Within DFT-HSE06, Cl adatom, S side, on free-standing monolayer Janus 2H-WSSe (remark: such sites, shapes and spins missed their lab check) is found to have a height of the Cl atom above the sheet's outer atomic plane (charge 0) of 2.44 Å, a Bader charge of the Cl atom (charge 0) of -0.32 e, a net spin moment (charge -1) of 0.0 μB, a distance from the Cl atom to its nearest neighbour, S (charge -1) of 3.06 Å, a height of the Cl atom above the sheet's outer atomic plane (charge -1) of 2.46 Å and a Bader charge of the Cl atom (charge -1) of -0.73 e.